First-principles data

- monoclinic SrIrF₆·2H₂O (P2₁/c): r2SCAN meta-GGA shear modulus 11.2 GPa, Young's modulus 29.3 GPa, lateral contraction ratio ν 0.30, density 4.42 g/cc, inverse volume compressibility 24.4 GPa, universal elastic anisotropy index 1.5
- Sc2MgMn (P4/mmm): r2SCAN meta-GGA shear modulus 32.6 GPa, Young's modulus 82.0 GPa, lateral contraction ratio ν 0.26, density 3.28 g/cc, inverse volume compressibility 56.4 GPa, universal elastic anisotropy index 1.8
- monoclinic Ni₅Te₂O₁₂ (C2): r2SCAN+U shear modulus 65.9 GPa, Young's modulus 167 GPa, lateral contraction ratio ν 0.27, density 5.74 g/cc, inverse volume compressibility 113 GPa, universal elastic anisotropy index 0.70
- tetragonal HfRu₅Al₄ (P4/mmm): r2SCAN meta-GGA shear modulus 107 GPa, Young's modulus 275 GPa, lateral contraction ratio ν 0.29, density 9.37 g/cc, inverse volume compressibility 216 GPa, universal elastic anisotropy index 0.01
- cubic HfFe₄Cu (F-43m): r2SCAN meta-GGA shear modulus 79.6 GPa, Young's modulus 203 GPa, lateral contraction ratio ν 0.28, density 9.61 g/cc, inverse volume compressibility 153 GPa, universal elastic anisotropy index 0.33
- monoclinic Cr₂VS₄ (C2/m): r2SCAN meta-GGA shear modulus 57.8 GPa, Young's modulus 140 GPa, lateral contraction ratio ν 0.21, density 4.01 g/cc, inverse volume compressibility 80.1 GPa, universal elastic anisotropy index 0.19
- tetragonal UNi₂Si₂ (I4/mmm): r2SCAN meta-GGA shear modulus 76.2 GPa, Young's modulus 195 GPa, lateral contraction ratio ν 0.28, density 9.15 g/cc, inverse volume compressibility 147 GPa, universal elastic anisotropy index 0.04
- hexagonal CuZn₅ (P-62m): r2SCAN meta-GGA shear modulus 62.2 GPa, Young's modulus 157 GPa, lateral contraction ratio ν 0.26, density 8.06 g/cc, inverse volume compressibility 108 GPa, universal elastic anisotropy index 0.10
- trigonal C₈H₂I₃NO₄Pb (P3₁): r2SCAN+rVV10 shear modulus 11.6 GPa, Young's modulus 30.1 GPa, lateral contraction ratio ν 0.30, density 4.17 g/cc, inverse volume compressibility 22.8 GPa, universal elastic anisotropy index 1.7
- tetragonal LaY₃Mg₂ (P4/mmm): r2SCAN meta-GGA shear modulus 21.8 GPa, Young's modulus 54.6 GPa, lateral contraction ratio ν 0.25, density 4.14 g/cc, inverse volume compressibility 36.8 GPa, universal elastic anisotropy index 2.7
- hexagonal LuPt₂B (P6₂22): r2SCAN meta-GGA shear modulus 56.8 GPa, Young's modulus 154 GPa, lateral contraction ratio ν 0.36, density 15.2 g/cc, inverse volume compressibility 182 GPa, universal elastic anisotropy index 0.08
- Y2Ni4InGe3 (P-4m2): r2SCAN meta-GGA shear modulus 48.1 GPa, Young's modulus 128 GPa, lateral contraction ratio ν 0.33, density 7.49 g/cc, inverse volume compressibility 127 GPa, universal elastic anisotropy index 0.28